Calculated properties

formula; symmetry; case; theory; formation energy [eV]
LiHf3NiPt2AlSn2; Imm2; neutral Ni vacancy, Ni-rich; GGA-PBEsol; 3.04
TiRe4N3; P-6m2, No. 187; neutral N-site vacancy (V_N), in the nitrogen-rich limit; r²SCAN; 0.12